monoclinic CrIn3Ni2O6 (C2/m, monoclinic) by PBEsol → energy of mixing from InCrO2 and InNiO2 in the R-3m structure -6.479 meV/atom, Poisson's ratio (Hill average) 0.335, longitudinal speed of sound in a polycrystal 5.668 km/s, transverse speed of sound in a polycrystal 2.822 km/s, elastic Debye temperature 409.9 K